Q: What does r2SCAN give for YbMgGe [Pnma]?
A: The cell parameter a is 7.301 Å, the lattice parameter b is 4.365 Å and the lattice constant c is 8.395 Å.

Task: estimate the r2SCAN result for K5CoSeO2 [P4/mmm].
Answer: cell parameter a 5.296 Å and lattice constant c 8.727 Å